According to r²SCAN, Sc$_{2}$IrGa$_{3}$ [#69] has a zz component of the Ir electric-field-gradient tensor in its principal axis system of 34.8 ×10²¹ V/m², an EFG asymmetry parameter η at the Ir site of 0.05, a size of the Ir NMR quadrupolar coupling C$_{Q}$ of 686 MHz and a highest zero-field quadrupole resonance frequency of the Ir nuclei of 343 MHz.
According to r²SCAN, Be$_{2}$Sn$_{2}$As$_{3}$P [#5] has a single-axis rms displacement u$_{rms}$ (Be, 0 K) of 0.068 Å, a single-axis rms displacement u$_{rms}$ (Sn, 0 K) of 0.037 Å, a single-axis rms displacement u$_{rms}$ (As, 0 K) of 0.040 Å and a single-axis rms displacement u$_{rms}$ (P, 0 K) of 0.048 Å.